Simulation summary

Formula; Space group; Case; Functional; Remark; ⁶⁹Ga isotropic hyperfine coupling [MHz]; Anisotropic part (A∥ − a_iso)/2 of the ⁶⁹Ga hyperfine interaction [MHz]
wurtzite GaN; P63mc; Sn on Ga's site next to a vacancy of Ga, charge +1, spin 3/2, about Cs symmetry, nucleus: Ga with 4 N at 1.93 to 1.95 Å, 1.93 Å from the atom with the most spin, mean of 2 alike, the lower in isotropic coupling's size of 2 such; PBEsol on HSE06 geometries; "the ground state is unsure; the isotropic part lacks core polarization"; -30.6; 0.58